Computed values

At the HSE06 level, S3Y2 in C2/m, #12 (keeping the Sc2S3 lattice) shows a mean distance to the nearest neighbour of 2.604 Å and a mean distance from the Y site to its 6 nearest neighbours of 2.626 Å.
According to HSE06+D3, orthorhombic Sb2Se3 in Pnma, #62 (under uniaxial strain of +2% in the [001] direction, other dimensions fixed) has a mean distance to the nearest neighbour of 2.616 Å, a shortest distance from Sb to its first shell of neighbours of 2.578 Å and a longest distance from Sb to its first shell of neighbours of 2.962 Å.
At the HSE06 level, Cd2O6SbY in R3, #146 (shear strain of +0.75% between the [0001] and [11-20] directions) shows a mean distance to the nearest neighbour of 2.056 Å, a shortest distance from Y to its first shell of neighbours of 2.205 Å and a longest distance from Y to its first shell of neighbours of 2.315 Å.
According to r2SCAN, Sc3Pd2Ni in P4/mmm (-3% uniaxial strain along [110], other dimensions held) has a mean distance to the nearest neighbour of 2.734 Å, a shortest distance from Sc to its first shell of neighbours of 2.688 Å and a longest distance from Sc to its first shell of neighbours of 3.417 Å.
At the r2SCAN level, Al6As5Sb in P3m1, #156 (under biaxial strain of +3% in the (0001) plane, other dimensions fixed) shows a mean distance to the nearest neighbour of 2.499 Å, a shortest distance from Al to its first shell of neighbours of 2.481 Å and a longest distance from Al to its first shell of neighbours of 2.688 Å.
According to PBEsol, BaGaIrTi in F-43m, #216 has a mean distance to the nearest neighbour of 2.909 Å, a lattice constant a of 6.718 Å and a mean distance from the Ba site to its 8 nearest neighbours of 2.909 Å.
According to HSE06, 3R-AgGaO2 (under uniaxial strain of +2% in the [11-20] direction, other dimensions fixed) has a mean distance to the nearest neighbour of 2.019 Å, a shortest distance from Ag to its first shell of neighbours of 2.102 Å and a longest distance from Ag to its first shell of neighbours of 2.102 Å.
According to r2SCAN, In5LuRu in P4/mmm, #123 (keeping the LaRuIn5 lattice) has a mean distance to the nearest neighbour of 2.939 Å and a mean distance from the Lu site to its 12 nearest neighbours of 3.318 Å.
At the r2SCAN level, O2Sn in Pa-3, #205 (keeping the PbO2 lattice) shows a mean distance to the nearest neighbour of 2.195 Å and a mean distance from the Sn site to its 6 nearest neighbours of 2.195 Å.
At the r2SCAN level, NbPt in P2/m, #10 (keeping the NbCu lattice) shows a mean distance to the nearest neighbour of 2.720 Å and a mean distance from the Pt site to its 12 nearest neighbours of 2.755 Å.
At the r2SCAN level, Al2As3Ga in R3, #146 (keeping the Al2GaP3 lattice) shows a mean distance to the nearest neighbour of 2.367 Å and a mean distance from the As site to its 4 nearest neighbours of 2.369 Å.
At the r2SCAN level, scheelite-type ScVO4 in I41/a (+1.5% biaxial strain in the (001) plane, other dimensions held) shows a mean distance to the nearest neighbour of 1.817 Å, a shortest distance from V to its first shell of neighbours of 1.734 Å and a longest distance from V to its first shell of neighbours of 1.734 Å.